r²SCAN run on PbCoF₈ in R3̄, rhombohedral finished: net magnetic moment = 0.0 μB/atom